r²SCAN+rVV10 predicts that monoclinic Ge2MgSb7Te14 in Cm, monoclinic (far pair) has a shortest distance between the two Mg atoms of 7.713 Å.